Simulation summary

Crystal  Space group  Case  Functional  Remark  Result
S-for-As substituted dangling-bond site (one As, one Ga and one In back-bond) near the interface of Al2O3 on the As-terminated In0.5Ga0.5As(001) surface  -  1.3 Å into the In0.5Ga0.5As from interface 2, the lower As-terminated (001) face of In0.5Ga0.5As against Al2O3  HSE06  one site in one model  M_tot (spin) for charge state -1 1 μB; d_min of the S atom (bond to Ga, q = -1) 2.277 Å; IAO-based partial atomic charge on S at total charge -1 -0.39 e; largest atomic Hirshfeld spin population, on As, charge state -1 0.64 μB
CuAl2  I4/mcm, no. 140  vacancy-mediated migration of Pt, starting from Pt on Al's site and a vacancy of Al, whose lowest pair has Pt moved to Cu's site  optB86b-vdW on r2SCAN geometries  the same calculation in r2SCAN missed its lab check  activation energy of diffusion at a fixed vacancy concentration 0.51 eV
bare hexagonal La2O3(0001)  -  O atom (bonded to C; O-C 1.15 Å) of intact adsorbed Mo(CO)6, coverage 0.83 per nm²  PBEsol ΔSCF on r2SCAN+rVV10 geometries  not checked against measurements; a bond of the surface opens; a little less sure, as it converged slowly  ΔE_B(O 1s) vs. O bonded to C in gas-phase molybdenum hexacarbonyl -2.46 eV
a-InZnO (In:Zn = 1:3)  -  O atom (neighbours Zn at 1.91 Å (which has 4 O), Zn at 1.98 Å (4 O), Zn at 2.01 Å (4 O), Zn at 2.20 Å (4 O); 2.67 Å from the defect) at interstitial H (charge -1; as H on metal; nearest metals Zn at 1.6 Å, Zn at 2.4 Å, Zn at 2.4 Å, Zn at 2.7 Å and Zn at 3.2 Å)  LAK ΔSCF on r2SCAN geometries  not checked against measurements; a learned potential made the glass; usually not the lowest form at this charge; includes a lasting rearrangement of the glass; without the cell's charged background, about 0.2 eV higher per unit of positive charge  O 1s core-level binding energy shift relative to the O average in the defect-free film -0.26 eV
Pca2₁ HfO2 with 12.5% Gd on cation sites, compensated by vacancies on 3.12% of O sites  -  (001) film at 0% biaxial strain, one quasi-random Hf28Gd4O62 cell, uniform polarization reversal with oxygen crossing the cation planes, through Pbcm  LDA  not checked against measurements  barrier height for polarization switching 176.8 meV per formula unit; relative energy of the reversed state (initial state = 0, dopants not redistributed) 24.5 meV per formula unit; spontaneous polarisation along c, taken as half the switched charge 70.2 μC/cm2
clean Ir(111) surface  -  Ta atom (bonded to 4 N, and to Ir of the surface) of intact adsorbed Ta(NtBu)(NEt2)3, coverage 0.63 per nm²  PBEsol ΔSCF on r2SCAN+rVV10 geometries  not checked against measurements; less sure for a transition metal in a compound  core-level Ta 4f7/2 binding-energy shift (relative to Ta bonded to 4 N in gaseous Ta(NtBu)(NEt2)3, after adding the adsorbate-free surface's work function) 0.78 eV
β-Ga2O3  C2/m, no. 12  complex of a Ga vacancy and O-site F, charge -1, spin 1/2, on the Ga site with 4 O at a mean 1.84 Å and the O site with 3 Ga at a mean 1.91 Å, about Cs symmetry, nucleus: F with 2 Ga at 1.95 to 1.96 Å, part of the defect, 7.44 Å from the atom with the most spin  HSE06  in a test radical the isotropic part was over 25% off the all-electron value  ¹⁹F principal hyperfine coupling constant (smallest in magnitude) -0.12 MHz; ¹⁹F hyperfine A-tensor eigenvalue with the second-largest absolute value 0.40 MHz; principal value of A(¹⁹F) with the largest magnitude 0.65 MHz; core contribution to the ¹⁹F Fermi-contact hyperfine coupling -0.02 MHz
single tin adatom on a bare GaAs(110) surface  -  unreacted with the surface  HSE06+D3(BJ)//r2SCAN+rVV10  the same calculation in r2SCAN+rVV10 missed its lab check  single-atom adsorption strength relative to the gas-phase atom (higher = more strongly bound) 2.73 eV